DFT results

Formula; Symmetry; Theory; Result
InGa₄N₅; R3m; PBEsol; "elastic tensor component C13 87.91 GPa; elastic tensor component C33 365.0 GPa; elastic tensor component C44 73.35 GPa; Hill-averaged Poisson ratio 0.282; empirical-model Hv 13.32 GPa; polycrystalline longitudinal sound velocity 6.771 km/s"
Fe₈Co₂SnSi; I4/mmm; PBEsol; "elastic tensor component C13 180.4 GPa; elastic tensor component C33 310.9 GPa; elastic tensor component C44 115.2 GPa; maximum spin magnetic moment on a single atom 2.687 μ_B; Hill-averaged Poisson ratio 0.318; polycrystalline longitudinal sound velocity 6.236 km/s"
PbSWO6; P3; HSE06; "elastic tensor component C13 24.39 GPa; elastic tensor component C33 39.66 GPa; elastic tensor component C44 19.50 GPa; Hill-averaged Poisson ratio 0.276; polycrystalline longitudinal sound velocity 3.244 km/s; polycrystalline shear wave velocity 1.804 km/s"
HfNbC₂; R3m; PBEsol; "elastic tensor component C13 142.1 GPa; elastic tensor component C33 606.2 GPa; elastic tensor component C44 90.42 GPa; Hill-averaged Poisson ratio 0.282; polycrystalline longitudinal sound velocity 6.582 km/s; polycrystalline shear wave velocity 3.624 km/s"
SrPtAl₂; R3m; PBEsol; "elastic tensor component C13 27.46 GPa; elastic tensor component C33 84.66 GPa; elastic tensor component C44 24.08 GPa; Drude plasma energy ħω_p averaged over directions 4.572 eV; basal-plane Drude plasma energy ħω_p 4.882 eV; intraband plasma frequency ω_p (E ∥ c) 3.880 eV"
KLiBeTe2; P3m1; PBEsol; "elastic tensor component C13 14.12 GPa; elastic tensor component C33 52.18 GPa; elastic tensor component C44 16.23 GPa; Hill-averaged Poisson ratio 0.270; polycrystalline longitudinal sound velocity 3.536 km/s; polycrystalline shear wave velocity 1.984 km/s"
Ca₃ZnN₂O; P4/mmm; LDA; "elastic tensor component C13 56.23 GPa; elastic tensor component C33 266.7 GPa; elastic tensor component C44 47.98 GPa; Hill-averaged Poisson ratio 0.248; polycrystalline longitudinal sound velocity 7.240 km/s; polycrystalline shear wave velocity 4.189 km/s"
CaAl₂C₂; P-3m1; PBEsol; "elastic tensor component C13 48.99 GPa; elastic tensor component C33 244.7 GPa; elastic tensor component C44 108.6 GPa; Hill-averaged Poisson ratio 0.165; polycrystalline longitudinal sound velocity 9.579 km/s; polycrystalline shear wave velocity 6.070 km/s"